First-principles data

At the HSE06 ΔSCF on r2SCAN geometries level, an In atom (with a share of the trapped electrons; neighbours O at 2.04, 2.15, 2.19 and 2.53 Å; nearest metal Ga at 2.67 Å; 2.87 Å from the defect) at an O vacancy holding one H (charge -1; as H on metal; the missing O was bonded to 3 In and 1 Ga; nearest metals Ga at 1.7 Å, In at 2.4 Å, In at 2.6 Å, In at 2.9 Å and In at 3.4 Å) in amorphous In-Ga-Zn-O (In:Ga:Zn = 3:1:1) (remark: not checked against measurements; a learned potential made the glass; it may ionize in a larger cell; metals trap two of the electrons, and in HSE06 such forms are almost never as stable as charge +1; includes a lasting rearrangement of the glass; without the cell's charged background, about 0.2 eV higher per unit of positive charge) shows an In 3d XPS binding energy shift vs. the mean over In atoms in the defect-free film of -0.61 eV.

At the rev-vdW-DF2 level, the elementary step SiBrCl2* + * → SiBrCl* + Cl* on NbSi2(10-12) with Si termination shows a Cl-Si bond length in the transition state (breaking bond) of 2.41 Å, a magnitude of the imaginary frequency at the transition state in the rigid-slab approximation of 27 cm^-1, a Q_ads^TS (Bader, net) of -0.64 e and a zero-point energy contribution to the forward activation barrier of -0.01 eV.

At the PBE0-D3(BJ)//ωB97X-D3(BJ) level, gaseous GeH3(NMe2) (name: (dimethylamino)germane) (remark: not checked against measurements) shows a vertical ionization energy of 8.18 eV and an IE_ad of 7.58 eV.

According to DFT-r2SCAN, a freestanding 0.45 nm (110) film of Mo (space group Im-3m, #229) (2 monolayers, 300 K, transport along [1-1-1]) (remark: not checked against measurements) has a ballistic Landauer conductance per unit width at μ − EF = -0.2 eV of 9.99 G₀/nm, a ballistic Landauer conductance per unit width at μ − EF = -0.1 eV of 10.0 G₀/nm, a ballistic Landauer conductance per unit width at μ − EF = +0.1 eV of 10.1 G₀/nm and a ballistic Landauer conductance per unit width at μ − EF = +0.2 eV of 10.4 G₀/nm.

At the r2SCAN+rVV10 level, GaN (wurtzite), In content 50% of cation sites (no applied stress, one SQS realization with cell contents Ga24In24N48) shows an average volume per cation of 26.50 Å³, an axial ratio of 1.619 and a ū (cell-averaged internal parameter) of 0.3784.

According to r2SCAN+rVV10, the reaction Si-O + H2S → Si-SH + H-O of one molecule with one Si-O bond in a-SiO2 (one site chosen for a low-lying TS, d(Si–O) = 1.64 Å, ∠Si–O–Si = 128°, 4 O on the attacked Si, 2 Si on the leaving O) (remark: a learned potential made the glass) has a zero-point correction ΔE_ZPE for the intact molecule adjacent to the bond before reaction (vs. isolated molecule and pristine glass) of 0.08 eV, a ΔE_ZPE at the TS (vs. free gas + empty glass) of 0.00 eV and a zero-point energy correction to the reaction energy (relative to the free gas and the empty glass) of 0.14 eV.

According to HSE06 + Boltzmann transport with a constant relaxation time, Au3Cd (space group Pm-3m) (r2SCAN structure) (remark: the same calculation in r2SCAN missed its lab check on Hall coefficients for a constant mean free path) has an ordinary RH (295 K, B → 0) of -0.367 ×10⁻¹⁰ m³/C.

According to r2SCAN+rVV10, t-BaTiO3(001) (space group P4mm) between TiN(001) electrodes in short circuit (16 cation planes thick, ending in TiO2 below and BaO above, rock-salt TiN strained to fit the film, abrupt single-domain model, polarized toward the top interface, at the interface that the polarization points away from) (remark: not checked against measurements; the electrode is strained by up to 6.1%) has a number of film-to-electrode Ti–Ti contacts, normalised by interface area of 25.4 per nm², a shortest Ti(film)–Ti(electrode) distance of 2.91 Å and a Ti–Ti distance averaged over contacts spanning the film–electrode interface of 2.94 Å.

At the transition-state theory on ωB97M(2)//PBE0-D3(BJ) level, the gas-phase reaction PMe3 + HF → PMe2F + CH4 (remark: not checked against measurements; the barrier from the reactants' complex may be much higher) shows a log10(k′/s⁻¹), with k′ the pseudo-first-order rate constant at 100 Pa co-reactant and 200 °C of -24.2, a log10(k′/s⁻¹), with k′ the pseudo-first-order rate constant at 100 Pa co-reactant and 300 °C of -19.4 and a log10(k′/s⁻¹), with k′ the pseudo-first-order rate constant at 100 Pa co-reactant and 400 °C of -16.0.

According to binary-encounter-Bethe (BEB) theory on Hartree-Fock orbitals with an ωB97M-V threshold, gaseous Sn(hmds)2 (name: bis(bis(trimethylsilyl)amido)tin) (remark: not checked against measurements) has a total ionisation cross section σ_ion for 50 eV electrons of 51.3 Å², a total ionisation cross section σ_ion for 70 eV electrons of 53.8 Å², a total ionisation cross section σ_ion for 100 eV electrons of 51.9 Å², a total ionisation cross section σ_ion for 200 eV electrons of 40.4 Å², a total ionisation cross section σ_ion for 500 eV electrons of 23.3 Å² and a total ionisation cross section σ_ion for 1000 eV electrons of 14.0 Å².

At the DFT-r2SCAN level, an In atom (bonded to 5 O and 1 H; to 6 O without the defect; 2.28 Å from the defect) at an O vacancy holding one H (charge +1; as H on metal; the missing O was bonded to 2 In, 1 Ga and 1 Zn; nearest metals Ga at 2.0 Å, Zn at 2.2 Å, In at 2.4 Å, In at 2.6 Å and In at 2.8 Å) in amorphous In-Ga-Zn oxide (In:Ga:Zn = 4:1:1) (remark: such values missed their lab check, which had only other elements; a learned potential made the glass) shows a ¹¹⁵In quadrupolar coupling constant C_Q of 270 MHz and an electric field gradient asymmetry parameter of 0.41.

According to ωB97M-V/SMD//B3LYP-D4, the aqueous cleavage of the Ge-Ge bond of GeH2(GeH3)-GeH3 (a cluster model of germanium) by HO2⁻ (keeping its O-O bond) (explicit solvation by 3 extra waters, 1 molar etchant, direct channel, not via an adduct) (remark: this method missed its lab check; the change with temperature is unreliable; ωB97M-V's barriers for Ge and SiGe are far above those from measured etch rates) has an activation free energy at 80 °C (largest rise from the reactants or any earlier minimum) of 114.9 kJ mol⁻¹ and a common logarithm of the transition-state theory (TST) rate per bond per second in 1 molar etchant at 80 °C of -4.1.

According to DFT-r2SCAN, H bound to the Ru vacancy in RuTi (space group Pm-3m, #221) (H with 1 Ru and 4 Ti neighbors) has a Bader charge on H of -0.46 e and a Bader atomic volume of hydrogen of 5.5 Å³.

According to ωB97X-D3(BJ), gaseous Zr(O)H (name: hydridooxozirconium) has a Zr–O separation of 1.719 Å, a Zr–H separation of 1.865 Å and an angle between the Zr–H and Zr–O bonds of 106 degrees.

According to r2SCAN + T-matrix and Boltzmann transport, a gallium-for-zinc substitution in wurtzite ZnO (charge +1, defect conc. 1E20 cm-3, w/o free-carrier scattering) (remark: this method missed its lab check on dopants that give free carriers; the defect's scattering is probably a little low; the longest shear waves are probably too slow) has a mean phonon-defect scattering rate τ⁻¹ at 0.5 THz from the force-constant perturbation VK alone of 0.0091 ns⁻¹ and a mean phonon-defect scattering rate τ⁻¹ at 1 THz from the force-constant perturbation VK alone of 0.12 ns⁻¹.

At the transition-state theory on RPBE//r2SCAN+rVV10 level, the etch step (*Si)2(*SiF)SiF + HF(g) → (*Si)(*SiF)SiF2 + *SiH (HF breaking the Si-Si back bond; doped with As; As in place of a subsurface Si, two bonds from the site) on F/Si(100)-(2×1) with F-Si-Si-F dimers (1.18 nm² supercell) (remark: r2SCAN+rVV10 missed its lab check on barriers; a state is metallic, and so sensitive to the k-mesh; for very heavy doping, and the dopant's effect is uncertain by about 0.1 eV) shows a log10 of the reaction rate per free site in s⁻¹ from the gas phase at 1 Torr and 25 °C of -22.2, a log10 of the reaction rate per free site in s⁻¹ from the gas phase at 1 Torr and 250 °C of -11.3 and a log10 of the reaction rate per free site in s⁻¹ from the gas phase at 1 Torr and 600 °C of -5.4.

According to rev-vdW-DF2, an adatom of P on free-standing monolayer 2H-WSe2 (remark: the same atoms are lower as another defect; not checked against measurements) has a binding energy of the free neutral atom to the sheet (positive if bound) of 0.52 eV.

At the ωB97M-V/SMD//B3LYP-D4 with no outer waters level, [Co(CH4N2O)(H2O)5]²⁺ dissolved in water (octahedral, quartet, ligand bound by 1 carbonyl O; ligand, in any protonation state: urea) shows an intrinsic atomic orbital (IAO) charge of the Co atom of 1.43 e, an intrinsic atomic orbital charge on the urea ligand of 0.10 e, a mean IAO charge of the aqua ligands of 0.09 e, a highest IAO charge on any H atom of 0.437 e and a Co spin population of 2.80.

According to r2SCAN+rVV10, an adatom of Cl on free-standing monolayer MoSi2N4 (remark: not checked against measurements) has a defect formation energy in the neutral charge state, with the chemical potential set by Cl2 gas of -0.23 eV.

According to rev-vdW-DF2, atomic fluorine adsorbed on the Ni–Si-terminated (111) surface of NiSi (axes b < a < c, the most weakly bound atom of an adsorbed layer of 5.2 F atoms/nm² (4 per cell), with the others left on the surface, most stable site) has a magnitude of the largest host-atom displacement from all F in the simulation cell of 0.30 Å and a total host strain energy E_strain from all F atoms in the cell of 0.56 eV.

At the r2SCAN+rVV10//rev-vdW-DF2 level, the splitting of adsorbed MoO(OH) into adsorbed MoO2 and one hydrogen adatom on the silicon-terminated (10-11) plane of hexagonal MoSi2 (remark: the same calculation in rev-vdW-DF2 missed its lab check) shows an activation energy from the adsorbed reactant of 0.69 eV.

At the HISS + one-dimensional multiphonon theory with HSE06 coupling level, a selenium-for-oxygen substitution in InGaZnO4 (space group P2/m, #10) (with an ordered cation distribution, O site with local environment 1 Ga + 3 In, mean neighbour distance 2.15 Å, net spin moment 1 μB when the charge is +3 and 0 μB when it is +2, in a metastable geometry when it is +2) (remark: it has rearranged away from the named sites; one charge is never the lowest (negative U); an unsure charge correction; one vibration describes it poorly; the repulsion is overstated; depends on where the coupling is taken; such values missed their lab check badly, and real capture can be far faster) shows a hole capture cross section by direct multiphonon emission at 300 K for the defect in charge state +2 of 8e-23 cm².

At the r2SCAN-D4//PBE0-D3(BJ) level, the gas-phase reaction Si(tBu)4 → Si(tBu)3 + tBu shows a ΔH_diss(298 K) of the bond of 245.0 kJ mol⁻¹.

According to RPBE//rev-vdW-DF2, adsorbed CCO on Ru(10-11) (remark: the same calculation in rev-vdW-DF2 missed its lab check) has a formation energy (gas-phase references: CH4, H2O, H2) of 2.76 eV.

According to DFT-HSE06, a copper-for-germanium substitution in zinc-blende Ge0.5Si0.5 (space group F-43m, #216) (modeled as ordered, charge state q = -1) (remark: rough, as its electronic state depends on the k-points; the force constants are rough) has a Cu–Si stretching force constant for the 4 nearest Si neighbors of 5.3 eV/Å².

At the TASK on r2SCAN geometries level, SnO2 (P42/mnm) doped on the Sn site at an atomic ratio W/(W+Sn) of 4.17% (1.1×10²¹ cm⁻³) (neutral dopants in a periodic supercell, undoped r2SCAN lattice parameters, without SOC) (remark: not checked against measurements; dopant states pin the Fermi level, so the carrier count is an estimate) shows a mean energy of the lowest majority-spin W d level in the conduction band (above the valence band edge) of 3.48 eV, a bottom of the lowest majority-spin W d level in the conduction band (above the valence band edge) of 3.43 eV, a top of the lowest majority-spin W d level in the conduction band (above the valence band edge) of 3.53 eV, a fractional occupation of the lowest-energy majority-spin W d level in the CB of 49 % and a share on W of the lowest majority-spin W d level in the conduction band of 66 %.

At the DFT-PBEsol level, the aluminum vacancy defect on the (210)-oriented surface of CsCl-type RhAl terminated by Al atoms (bulk-truncated surface, most stable termination) (remark: not checked against measurements) shows an effective formation energy (stoichiometric bulk reference, 300 °C) of 0.46 eV.

According to DFT-r2SCAN, an O atom (bonded to 3 In and 1 Zn; 3.39 Å from the defect) at interstitial H (charge +1; as a hydroxyl; nearest metals Ga at 2.3 Å, Zn at 2.5 Å, In at 2.7 Å, Ga at 2.7 Å and Zn at 2.8 Å) in amorphous In-Ga-Zn oxide (In:Ga:Zn = 2:1:1) (remark: not checked against measurements; a learned potential made the glass; without the cell's charged background, about 0.2 eV higher per unit of positive charge; with the core hole its sign may differ) has an initial-state contribution to the O 1s binding energy shift from the average over O atoms in the defect-free film of -0.33 eV and a change in the atom's initial-state O 1s binding energy on introducing the defect of 0.09 eV.

At the r2SCAN+rVV10 on r2SCAN geometries level, Be_i in amorphous Si3N4 (energetically preferred site of each cell, arithmetic mean over cells) (remark: not checked against measurements; a learned potential made the glass; the guest binds to a flaw of the glass in some cells) shows a trap level Et − Ev (0/+2) of 1.54 eV.

According to r2SCAN+rVV10//rev-vdW-DF2, the surface reaction CH3NH2_ads → CH2NH2_ads + H_ads on single-crystal Ni(111) (remark: not checked against measurements) has a ΔrE for separately adsorbed species of 0.16 eV.

At the ωB97X-D3(BJ) level, gaseous Sn(hmds) (name: (bis(trimethylsilyl)amido)tin) shows a net Hirshfeld charge on the Sn atom of 0.24 e, a Hirshfeld charge on the bis(trimethylsilyl)amido ligand of -0.24 e, a Hirshfeld spin population ρ_spin(Sn) of 0.83 and a Hirshfeld spin population on the bis(trimethylsilyl)amido ligand of 0.17.

At the ωB97M-V//PBE0-D3(BJ) level, the gas-phase reaction Ti(C5Me5)(OMe)3 + HF → TiF(OMe)3 + C5Me5H (remark: not checked against measurements; the barrier from the reactants' complex may be much higher) shows a one-step enthalpic barrier at 298 K, measured from the isolated reactants of 78.4 kJ mol⁻¹, an activation Gibbs energy ΔG‡ at 298 K and 1 bar for a single step, with separated reactants as the zero of energy of 121 kJ mol⁻¹, an activation Gibbs energy ΔG‡ at 500 K and 1 bar for a single step, with separated reactants as the zero of energy of 151 kJ mol⁻¹ and an activation Gibbs energy ΔG‡ at 700 K and 1 bar for a single step, with separated reactants as the zero of energy of 182 kJ mol⁻¹.